First-principles data

Na6Si2O7 (sodium pyrosilicate) [P1] by r2SCAN → calculated direct band gap 3.78 eV
potassium silver niobium selenide KAg2NbSe4 [I-42m] by HSE06 → calculated direct band gap 0.63 eV